Simulation summary

hydroxylated α-cristobalite SiO2(101) (single silanols, 4.9 OH/nm²), reaction O-SnMe3* + H2O → O-SnMe2(OH)* + CH4 (co-reactant's ligand exchange; following O-H* + SnMe4 → O-SnMe3* + CH4; the grafted Sn is bonded to one O of the surface), 1.63 nm² cell; r2SCAN+rVV10 (remark: not checked against measurements); E_ads before reaction (negative = bound) -0.79 eV; ΔE_rxn (separated reactants → separated products) -0.93 eV; E(adsorbed products before desorption) − E(separated reactants) -1.04 eV; energy cost of releasing the product molecule from the surface into the gas phase 0.11 eV